Computed values

ωB97M-V//r2SCAN+rVV10 predicts that the reaction O-H* + Hf(MeCp)2Me(OMe) → O-Hf(MeCp)2Me* + MeOH (Hf(MeCp)2Me(OMe) = methoxo(methyl)bis(methylcyclopentadienyl)hafnium) at a full inhibitor layer of acetic acid (bound by AcOH + OH* → C2H3O2* + H2O; 3.4 per nm²), less one molecule per cell, on amorphous SiO2 surface bearing 4.1 OH groups per nm² (cell footprint 1.45 nm²) (remark: not checked against measurements; one patch of a glass that a learned potential made; the slab has a lower form) has a transition-state energy (relative to the separated reactants) of -0.22 eV, an activation barrier (from the adsorbed state) of 0.93 eV, a shift of the transition-state energy by the inhibitor (inhibited less uninhibited surface, each at its best site) of 0.70 eV, a reaction energy (from the separated reactants to the adsorbed products) of -0.54 eV and a reaction energy (from the separated reactants to the separated products) of -0.63 eV.